rhombohedral Na2SrPbBr6 (#146); PBEsol; ε(0) 8.5
triclinic YZr4O9 (#1), pressure: 5 GPa; MS-PBEl; density of states within about 0.4 eV of the Fermi energy 0.276 states/eV per atom
TaPtCu (P-6m2); r2SCAN; ρph(300 K) in the ab plane 24.85 micro-ohm cm; phonon resistivity ρph parallel to c at room temperature 18.94 micro-ohm cm; λe-ph 0.652; average distance an electron travels between collisions at room temperature 4.316 nm
Al3B3As4Sb2 (P3m1); r2SCAN+SOC; E_form 0.03 eV atom⁻¹
cubic Ag4HF3 (#221); PET-MAD-S 1.6+D3(BJ) (machine-learned potential); lowest ω_opt(Γ) (< 0 if imaginary) -209.4 cm^-1
tetragonal Ga2NAs (#115), +1.5% shear deformation between [110] and [001]; PBEsol; E(ε) − E(0) 0.755 meV per atom; tangential stress 0.992 GPa
K3RbSeTe (R3m); RPA@r2SCAN; E_form -1.24 eV atom⁻¹
hexagonal HfPtAl (#194); r2SCAN; lowest ω_opt(Γ) (< 0 if imaginary) -49.97 cm^-1
FePt2Ni (P4/mmm); PBEsol; lowest ω_opt(Γ) (< 0 if imaginary) 103.0 cm^-1
monoclinic Li2LaBiSe2S2 (#10); SOGGA; calculated bandgap energy 1.33 eV
rhombohedral Li2HfI6 (#148); LDA; calculated smallest valence-to-conduction band gap at the same k-point 2.037 eV
cubic ZrW (#227); r2SCAN; calculated bandgap energy 0.00 eV
monoclinic Ni8AgAu (#10); r2SCAN+rVV10; magnetic moment 0.58 μB/atom
tetragonal Ca2AgIn (#123); MS0; calculated bandgap energy 0.00 eV
cubic HfCuSn (#216); r2SCAN; volume per atom 19.5 Å³/atom
trigonal In2Ga2As3Sb (#156); PBEsol (remark: without LO-TO splitting); maximum zone-center phonon frequency (no LO-TO splitting) 245 cm^-1
orthorhombic Au2Al (#36); optB86b-vdW; density of states within about 0.2 eV of the Fermi energy 0.269 states/eV per atom
orthorhombic MoTa2W3 (#38); r2SCAN; volume per atom 16.4 Å³/atom
rhombohedral Sn5Ge2Si3 (#160); HSE06 (remark: doubtful: it includes the strain energy of another functional's geometry); E_form 0.19 eV atom⁻¹
MgCaO2 (R-3m); r2SCAN; volume per atom 11.5 Å³/atom
tetragonal LiAgIn2S4 (#82); PBEsol (remark: doubtful); ε(0) 9.3
cubic Ti3P (#223); HSE06; calculated bandgap energy 0.00 eV
rhombohedral VGaO3 (#148), lattice parameters set to VAlO3 values; AM05; magnetic moment 0.40 μB/atom
tetragonal Pt2CoAl3 (#123), +0.75% axial strain in the [110] direction; PET-OMAD-S (machine-learned potential); lowest ω_opt(Γ) (< 0 if imaginary) 55.27 cm^-1
Au2PdIn (I4/mmm); optB88-vdW; density of states within about 0.2 eV of the Fermi energy 0.356 states/eV per atom; Fermi-surface average of vF 10.01 10⁵ m/s
tetragonal PtPdAgSi (#99); HSE06; density of states within about 0.2 eV of the Fermi energy 0.210 states/eV per atom; Fermi-surface average of vF 9.657 10⁵ m/s
monoclinic Na6AsPS8 (#6); r2SCAN; volume per atom 26.4 Å³/atom
tetragonal MgHg4STe4 (#119); PBEsol; lowest ω_opt(Γ) (< 0 if imaginary) 14.32 cm^-1
WFeCoSi (F-43m); PET-OMat-S (machine-learned potential); bulk modulus B0 247 GPa
tetragonal LiSr2AgO4 (#123), -1.5% axial strain in the [001] direction; AM05; volume per atom 13.8 Å³/atom
MoSn3S7Se (P3m1); mTASK; density of states within about 0.4 eV of the Fermi energy 0.189 states/eV per atom
orthorhombic CdZn2Se3 (#44), pressure: 4 GPa; PBEsol (remark: doubtful); ε(0) 10.0